Simulation summary

Calculations on the (100) surface of tetragonal Na3TaS4 in I-42m (15.4 Å film) with WC yield a CBM depth below vacuum of 3.53 eV.
With DFT-PBEsol, we obtain for Cu5Al in P3m1 an average DOS within approximately ±0.4 eV of the Fermi level of 0.309 states/eV per atom.
Calculations on a neutral native Cs interstitial in rhombohedral CsLaIn2Br6 in R3 (30-atom cell) with DFT (LDA) yield a net spin magnetization integrated over the cell of 1 Bohr magnetons and a maximum site-projected spin moment of 0.448 Bohr magnetons.
Calculations on a neutral Mg vacancy defect (site 3 of 4) in monoclinic Mg4CdTe5 in Cm (30-atom cell) with LAK yield a net spin magnetization integrated over the cell of 2 Bohr magnetons and a maximum site-projected spin moment of 0.283 Bohr magnetons.
With hybrid DFT (HSE06), we obtain for the (11-20) surface of rhombohedral CsSrBr3 in R3c (4.2 Å film) a valence band maximum below the vacuum level of 6.97 eV.
With DFT-PBEsol, we obtain for the (110) surface of monoclinic RuO2 in C2/m (9.0 Å film) a surface formation energy of 1.78 J/m2.
With HISS, we obtain for TiPd2 in I4/mmm an average DOS within approximately ±0.4 eV of the Fermi level of 0.392 states/eV per atom.
With DFT (r2SCAN), we obtain for the (010) surface of monoclinic Ba2PtAs2 in C2/m (4.3 Å film) a valence band maximum below the vacuum level of 2.55 eV.